Calculated properties

At the MACE-MPA-0 (machine-learned potential) level, Sr2Ti3O8 [No. 12] (remark: without LO-TO splitting) shows an ω_max(Γ) of 633 cm-1.

At the SevenNet-0 (machine-learned potential) level, La2Li2HfZrPt4 [No. 21] (remark: without LO-TO splitting) shows an ω_max(Γ) of 372 cm-1.

At the DFT-PBEsol level, Zr6RuGa2 [No. 189] (remark: without LO-TO splitting) shows an ω_max(Γ) of 215 cm-1.

According to DFT (LDA), LiZrRhSi [No. 216] (remark: without LO-TO splitting) has an ω_max(Γ) of 437 cm-1.

At the DFT-r2SCAN level, Sc2S2Te [No. 164] (remark: without LO-TO splitting) shows an ω_max(Γ) of 312 cm-1.

At the optB88-vdW level, LiVOsSn [F-43m] (remark: without LO-TO splitting) shows an ω_max(Γ) of 409 cm-1.

At the DFT-PBEsol level, CaRuCuSi2 [No. 119] (remark: without LO-TO splitting) shows an ω_max(Γ) of 394 cm-1.

According to PET-OMat-S (machine-learned potential), K2CaMn2Te4 [Cm] (remark: without LO-TO splitting) has an ω_max(Γ) of 211 cm-1.

According to PET-OMat-S (machine-learned potential), Cd3Mg3S2Te4 [No. 156] (remark: without LO-TO splitting) has an ω_max(Γ) of 356 cm-1.

At the DFT-PBEsol level, MgCd2ZnS4 [P-42m] (remark: without LO-TO splitting) shows an ω_max(Γ) of 342 cm-1.

At the MACE-MPA-0 (machine-learned potential) level, SrGa2 [No. 191] (remark: without LO-TO splitting) shows an ω_max(Γ) of 186 cm-1.

According to DFT-PBEsol, SrMgSn2Se4 [No. 65] (remark: without LO-TO splitting) has an ω_max(Γ) of 210 cm-1.